DFT results

1. CeH2P2O6 (space group P-3m1): TM (remark: doubtful: it includes the strain energy of another functional's geometry) formation energy per atom -2.14 eV per atom
2. BaMg2Au2 (space group I4/mmm), neutral Mg monovacancy, 25-atom cell, μi = μi(pure element): DFT (PBEsol) defect formation enthalpy ΔHf 1.22 eV
3. MoIr6Ga (space group P4/mmm): r2SCAN meta-GGA formation energy per atom -0.29 eV per atom
4. AuCuF6 (space group R-3), (11-20) surface, 10.6 Å thick film: DFT (PBEsol) work function Φ 8.66 eV